{"compound": "NH₂⁻ loss from MgH(NH₂)⁻ to form MgH in the gas phase", "method": "ωB97M-V//ωB97X-D3(BJ)", "remark": "not checked against measurements; the ion is at best metastable", "reaction energy for dissociation at 0 K [eV]": 3.00}
{"compound": "amorphous indium zinc oxide with an atomic In:Zn ratio of 1:5", "system": "O atom (bonded to 1 In and 3 Zn; 2.46 Å from the defect) at an O vacancy (charge +2; the missing O was bonded to 2 In and 2 Zn; nearest metals In at 1.8 Å, Zn at 2.2 Å, Zn at 2.5 Å, In at 2.9 Å and Zn at 3.2 Å)", "method": "HSE06 on r²SCAN geometries", "remark": "such values missed their lab check; a learned potential made the glass", "C_Q (e²qQ/h) of ¹⁷O [MHz]": -2.67}
{"compound": "the gas-phase dissociative ionization e⁻ + Fe(acac) → Fe + acac⁺ (rearranged) + 2 e⁻", "system": "acac: acetylacetonato", "method": "B2GP-PLYP-D3(BJ)//ωB97X-D3(BJ)", "remark": "not checked against measurements; a ground state's spin is unsure", "thermodynamic threshold (T = 0 K) [eV]": 11.78}
{"compound": "dissociative electron ionisation of an isolated AsHBr₂ molecule giving neutral AsBr₂, H⁺ and 2 outgoing electrons", "method": "r²SCAN-D4//ωB97X-D3(BJ)", "remark": "not checked against measurements", "thermodynamic threshold (T = 0 K) [eV]": 16.25}
{"compound": "β-Si3N4(0001) with 6.0 NH2 and 6.0 NH per nm²", "system": "etch step (*N)2(*NH)Ge(NH2) + HF(g) + H2O(g) → (*N)2(*NH)GeF + H2O(g) + NH3(g) (HF replacing NH2, with H2O as the proton's relay; Ge in place of the reacting Si atom), 1.50 nm² cell", "method": "HSE06-D3(BJ)//r²SCAN+rVV10 with a ωB97M-V cluster correction", "remark": "r2SCAN+rVV10 missed its lab check on barriers", "Ea (from the adsorbed state) [eV]": 0.77, "ETS (relative to separated reactants) [eV]": -0.45, "E(TS) − E(adsorbed products) [eV]": 0.83, "overall activation energy (maximum energy rise from any state to any later state, desorption included) [eV]": 0.77}
{"compound": "gaseous InMe2(SH)⁻", "system": "doublet, anion of: dimethyl(sulfanyl)indium", "method": "ωB97X-D3(BJ)", "Hirshfeld charge q(In) [e]": 0.11, "Hirshfeld fragment charge per coordinated methyl group [e]": -0.34, "total Hirshfeld charge of the mercapto group [e]": -0.43, "unpaired spin population on indium from Hirshfeld analysis": 0.71, "spin population (Hirshfeld) of each Me ligand": 0.11, "Hirshfeld spin population on the sulfanyl ligand": 0.08}
{"compound": "gas-phase dissociative electron attachment e⁻ + SiMeEt → SiEt + CH3⁻", "method": "B2GP-PLYP-D3(BJ)//ωB97X-D3(BJ)", "remark": "not checked against measurements", "thermodynamic threshold (T = 0 K) [eV]": 3.12}
{"compound": "amorphous indium gallium oxide with an atomic In:Ga ratio of 2:1", "system": "O atom (bonded to 2 In and 1 Ga at 1.81 to 2.20 Å), defect-free, quenched sample 2", "method": "r²SCAN with semicore states", "remark": "such values missed their lab check; a learned potential made the glass", "C_Q (e²qQ/h) of ¹⁷O [MHz]": -3.86}
{"compound": "aqueous reaction Si(NH2)3(NHSi(NH2)3) + H3PO4 → Si(NH2)4 + Si(NH2)3(OP(O)(OH)2)", "system": "undissociated molecules at 1 mol/L in pure water, no explicit solvent", "method": "ωB97M-V/C-PCM//B3LYP-D4", "remark": "checked against only a few measurements", "Gibbs free energy change for the reaction at 25 °C [kJ mol⁻¹]": -69.6}
{"compound": "GaN", "system": "antisite N on the Ga sublattice, net spin 0 μB at charge 0 and 1 μB at charge -1, in a metastable form at charge 0", "method": "DD-r²SCAN", "remark": "such values missed their lab check", "vertical luminescence energy for conduction-band electron capture, initial defect charge 0 [eV]": 0.66, "vertical optical transition energy for electron ionization at q = -1 [eV]": 2.31, "vertical photoluminescence energy for hole capture at charge -1 [eV]": 1.38, "Franck-Condon photoionization energy for hole release from charge 0 [eV]": 3.03}
{"compound": "gas-phase reaction Si(CH3)3(N(CH3)2) + Si(NH2)4 → Si(CH3)3(NHSi(NH2)3) + HN(CH3)2", "system": "second reactant: a molecular model of an amino group; surface modeled: silicon nitride", "method": "transition-state theory with Eckart tunneling on PBE0-D3(BJ)//ωB97X-D3(BJ)", "remark": "not checked against measurements", "common logarithm of the high-pressure limiting rate coefficient in cm³ molecule⁻¹ s⁻¹ at 100 °C": -33.1, "common logarithm of the high-pressure limiting rate coefficient in cm³ molecule⁻¹ s⁻¹ at 200 °C": -29.5, "common logarithm of the high-pressure limiting rate coefficient in cm³ molecule⁻¹ s⁻¹ at 300 °C": -27.2, "common logarithm of the high-pressure limiting rate coefficient in cm³ molecule⁻¹ s⁻¹ at 400 °C": -25.5}
{"compound": "interstitial H₂ in amorphous InGaZnO_x (In:Ga:Zn = 1:1:4)", "system": "mean over sites beside voids", "method": "HISS", "remark": "a learned potential made the glass; not checked against measurements", "lowest single-step barrier for H₂ → M–H + OH (q = 0) [eV]": 0.51, "barrier height of the easiest single hop of H₂ to a new site, charge state 0 [eV]": 0.89}
{"compound": "CCHCHCHCO* → CCHCCHCO* + H* on Co(0001)", "method": "rev-vdW-DF2", "C–H distance in the transition state, breaking bond [Å]": 1.61, "magnitude of the imaginary vibrational wavenumber at the saddle point, slab kept rigid [cm⁻¹]": 809, "q_Bader(ads) at the TS [e]": -1.45, "ZPE difference between transition state and initial state [eV]": -0.18}
{"compound": "Si", "system": "substitutional Rh dopant, in its lowest form at each charge", "method": "DFT-HSE06", "triply degenerate eigenvalue of the elastic dipole tensor (q = +1, EF = Ev, > 0 for dilatation of the crystal) [eV]": -2.1}
{"compound": "TiAl₂", "space_group": "Cmmm", "system": "missing Al atom, the 2d Al site, with the a axis shorter than b", "method": "PBEsol + dilute-defect thermodynamics", "remark": "not checked against measurements", "effective defect formation energy in the stoichiometric compound at low temperature [eV]": 1.76}
{"compound": "Au", "space_group": "Fm-3m", "system": "jump of one solute Fe atom into a neighboring Au vacancy, 2.92 Å jump with fractional vector 0, 0.5, 0.5", "method": "RPBE + a wind-force scattering model", "remark": "the same calculation in r2SCAN missed its lab check; rough, as its electronic state may switch along the path; the functionals differ widely", "electromigration wind-force coefficient K, Z*_wind × ρ, with j parallel to the jump vector (negative = force in the direction of electron flow) [uOhm cm]": -167}